First-principles data

Formula  Symmetry  Functional  Result
monoclinic UMo5O16  -  DFT-HSE06  size of the largest magnetic moment inside any uranium atomic sphere 0.92 Bohr magnetons; size of the largest magnetic moment inside any molybdenum atomic sphere 0.41 Bohr magnetons
triclinic thallium copper mercury fluoride (TlCuHg2F8)  P-1  DFT-HSE06  calculated lowest direct bandgap 0.90 eV
cubic Hf-Ru-Zn compound HfRuZn4  F-43m  DFT-r2SCAN  ∂Eg/∂p 2.5 meV/GPa; calculated band gap volume deformation potential -0.40 eV; calculated rate of change of the minimum vertical gap with the natural logarithm of volume -0.40 eV; bulk modulus 161 GPa
rhombohedral lithium cerium telluride (LiCeTe2)  R-3m  DFT-HSE06  calculated energy gap 1.7 eV
monoclinic ordered In0.5Ga1.5O3  Cm  r2SCAN shifted to the HSE06 gap  long-wavelength refractive index 1.89; ion-clamped dielectric constant 3.56; refractive index at a wavelength of 589 nm 1.92; static electronic birefringence 0.053; birefringence (λ = 589 nm) 0.049; reciprocal dispersive power 32
monoclinic strontium calcium selenide (SrCa5Se6)  C2/m  r2SCAN+rVV10  average electron effective mass 0.40 m₀
orthorhombic NiSeO4  Pmn21  r2SCAN+U  single-crystal elastic constant C44 53.8 GPa; single-crystal elastic constant C55 49.6 GPa; single-crystal elastic constant C66 50.2 GPa
CrZrF6  I4/mmm  r2SCAN+U  average electron effective mass 9.50 m₀